Calculated properties

We ran HSE06 on SnPb3S8 (#148) (remark: doubtful: the cell and its end members may not have kept one structure) and found that its alloy formation enthalpy from the Pa-3 parent compounds PbS2 and SnS2 is -0.012 meV per atom. When Sn3PbS8 (#148) is calculated with PET-OMat-S (machine-learned potential) (remark: doubtful: the cell and its end members may not have kept one structure), the alloy formation enthalpy from the Pa-3 parent compounds PbS2 and SnS2 is 0.286 meV per atom.